With r2SCAN, we obtain for a (100) slab of tetragonal Sc2Pd2Sn (P4/mbm) (3.7 Å thick film) a D(E) averaged from about 0.2 eV below to about 0.2 eV above E_F of 0.436 states/eV per atom.
Calculations on a (110) film of VPt3Zn2 (about 8 Å thick ({110} on the underlying tetragonal axes), with Au for the outermost Pt) with PBEsol yield a D(E) averaged from about 0.2 eV below to about 0.2 eV above E_F of 0.669 states/eV per atom, a spin polarization near the Fermi level of 6.68 % and a maximum local spin moment of 1.422 μ_B.
Calculations on a (001) slab of monoclinic W4Mo3 (C2/m) (5.2 Å thick film) with HSE06 yield a D(E) averaged from about 0.2 eV below to about 0.2 eV above E_F of 0.952 states/eV per atom.
With r2SCAN+rVV10, we obtain for a sheet of AgC2S2O6F6 (P-1) (1 layer) a D(E) averaged from about 0.2 eV below to about 0.2 eV above E_F of 0.129 states/eV per atom.
With WC, we obtain for half-Heusler HoPdBi (remark: doubtful: the run may have ended in a false, metastable or unconverged electronic or spin state) a D(E) averaged from about 0.2 eV below to about 0.2 eV above E_F of 0.043 states/eV per atom, a spin polarization near the Fermi level of 27.40 % and a maximum local spin moment of 4.038 μ_B.
Calculations on tetragonal ZrTiFe2 (P4/mmm) with r2SCAN-L yield a D(E) averaged from about 0.2 eV below to about 0.2 eV above E_F of 0.317 states/eV per atom and a ⟨v_F⟩ of 3.166 10⁵ m/s.
With PBEsol, we obtain for a (100) slab of monoclinic MgAg8Sn2 (C2/m) (14.6 Å thick film) a D(E) averaged from about 0.2 eV below to about 0.2 eV above E_F of 0.287 states/eV per atom.
Calculations on a film, in (10-10) orientation, of Y3PdAl3Si2 (slab thickness of about 12 Å, surface indexed in the ordered cell) with HSE06 yield a D(E) averaged from about 0.2 eV below to about 0.2 eV above E_F of 0.192 states/eV per atom.
Calculations on a (11-20) slab of rhombohedral AgCrTe2 (R-3m) (3.9 Å thick film) with LDA (remark: doubtful) yield a D(E) averaged from about 0.2 eV below to about 0.2 eV above E_F of 0.420 states/eV per atom.
With PBEsol, we obtain for a (110) slab of tetragonal La2AsSe (P4/mmm) (6.1 Å thick film) a D(E) averaged from about 0.2 eV below to about 0.2 eV above E_F of 0.511 states/eV per atom.
Calculations on tetragonal Ir8Rh (I4/mmm) with PBEsol yield a D(E) averaged from about 0.2 eV below to about 0.2 eV above E_F of 0.916 states/eV per atom.
With v2-sregTM, we obtain for a (10-11) slab of rhombohedral Ca4Ga2Al (R-3m) (13.1 Å thick film) a D(E) averaged from about 0.2 eV below to about 0.2 eV above E_F of 0.922 states/eV per atom.
With optPBE-vdW, we obtain for a (001) slab of epsilon-FeSi-type NiSi (8.9 Å thick film) a D(E) averaged from about 0.2 eV below to about 0.2 eV above E_F of 0.347 states/eV per atom.
Calculations on a (010) slab of orthorhombic ZrCuGa (Pnma) (8.3 Å thick film) with r2SCAN+rVV10 yield a D(E) averaged from about 0.2 eV below to about 0.2 eV above E_F of 0.806 states/eV per atom.
Calculations on the (110) surface of ScHfZnIn (P4mm) (4.5 Å film) with PBEsol yield a D(E) averaged from about 0.2 eV below to about 0.2 eV above E_F of 1.581 states/eV per atom.
Calculations on a (010) slab of orthorhombic Ga (Cmcm) (12.0 Å thick film) with r2SCAN+D3(BJ) yield a D(E) averaged from about 0.2 eV below to about 0.2 eV above E_F of 0.390 states/eV per atom.
With EV93, we obtain for the (100) surface of MgLaRhGe2 (I-4m2) (10.4 Å film) a D(E) averaged from about 0.2 eV below to about 0.2 eV above E_F of 0.602 states/eV per atom.
With LDA, we obtain for a (0001) slab of rhombohedral V4Mo (R-3m) (17.4 Å thick film) a D(E) averaged from about 0.2 eV below to about 0.2 eV above E_F of 1.515 states/eV per atom.
With HISS, we obtain for the (001) surface of VPt5Ni6 (Immm) (11.3 Å film) a D(E) averaged from about 0.2 eV below to about 0.2 eV above E_F of 0.664 states/eV per atom.
Calculations on the (110) surface of Y2PtAg (P4/mmm) (9.9 Å film) with WC (remark: doubtful) yield a D(E) averaged from about 0.2 eV below to about 0.2 eV above E_F of 0.757 states/eV per atom.
Calculations on a 2D sheet of monoclinic HfNb2Se6 (C2/m) (1L) with SG4 yield a D(E) averaged from about 0.2 eV below to about 0.2 eV above E_F of 0.612 states/eV per atom.
Calculations on a (10-11) slab of trigonal La2Pd6Zn (P-3m1) (7.6 Å thick film) with BEEF-vdW yield a D(E) averaged from about 0.2 eV below to about 0.2 eV above E_F of 0.321 states/eV per atom.
Calculations on a (010) film of PdNiSn (about 9 Å thick (on the ordered crystal's own axes)) with PBEsol yield a D(E) averaged from about 0.2 eV below to about 0.2 eV above E_F of 0.601 states/eV per atom.
With rev-vdW-DF2, we obtain for a (110) slab of tetragonal Zr2NbAu (P4/mmm) (9.7 Å thick film) a D(E) averaged from about 0.2 eV below to about 0.2 eV above E_F of 1.258 states/eV per atom.
With r2SCAN, we obtain for the (001) surface of ScMnGe (P4/nmm) (6.7 Å film) a D(E) averaged from about 0.2 eV below to about 0.2 eV above E_F of 0.361 states/eV per atom, a spin polarization near the Fermi level of -74.91 % and a maximum local spin moment of 3.900 μ_B.
With HSE06, we obtain for a (110) slab of tetragonal Ta2Ru3IrAl2 (P4mm) (8.7 Å thick film) a D(E) averaged from about 0.2 eV below to about 0.2 eV above E_F of 0.327 states/eV per atom.
With r2SCAN, we obtain for the (110) surface of CrRu5Al4 (P4/mmm) (4.2 Å film) (remark: doubtful) a D(E) averaged from about 0.2 eV below to about 0.2 eV above E_F of 0.809 states/eV per atom, a spin polarization near the Fermi level of -2.87 % and a maximum local spin moment of 2.780 μ_B.
With HSE06, we obtain for a (0001) slab of rhombohedral Ta2Co3Au2 (R-3m) (19.9 Å thick film) (remark: doubtful: the cells may be in different spin or electronic states, so their differences needn't come from the stated change) a D(E) averaged from about 0.2 eV below to about 0.2 eV above E_F of 0.435 states/eV per atom.
Calculations on a (10-10) slab of hexagonal GdAgSi (P-62m) (12.1 Å thick film) with r2SCAN yield a D(E) averaged from about 0.2 eV below to about 0.2 eV above E_F of 0.253 states/eV per atom, a spin polarization near the Fermi level of 47.71 % and a maximum local spin moment of 7.118 μ_B.
With r2SCAN+D3(BJ)-ATM, we obtain for orthorhombic BaCuGa2 (Cmcm) a D(E) averaged from about 0.2 eV below to about 0.2 eV above E_F of 0.432 states/eV per atom.
With r2SCAN+D3(BJ), we obtain for a 2D sheet of orthorhombic NbSe5 (Cmcm) (1L) a D(E) averaged from about 0.2 eV below to about 0.2 eV above E_F of 0.285 states/eV per atom.
With r2SCAN, we obtain for Rh7Pt2 (P-31m) a D(E) averaged from about 0.2 eV below to about 0.2 eV above E_F of 1.464 states/eV per atom.